DFT results

| crystal | symmetry | method | remark | relative energy vs. I-4 ordering [meV atom⁻¹] |
|---|---|---|---|---|
| MgAg2SnTe4 | Ama2 | PBEsol+D3(BJ) | doubtful: it includes the strain energy of another functional's geometry | 0.769 |
| BeZnGe2N4 | I-42m | PET-OMAD-S (machine-learned potential) | - | -4.304 |
| Cd2SnSiAs4 | Aem2 | vdW-DF3-opt2 | doubtful: it includes the strain energy of another functional's geometry | 19.72 |
| Cu2ZnGeTe4 | Fmm2 | GGA-PBEsol | - | 1.856 |
| Ag2CuPS4 | Fmm2 | HSE | - | 34.81 |
| CdHgZn2S4 | P1 | HSE | - | 11.77 |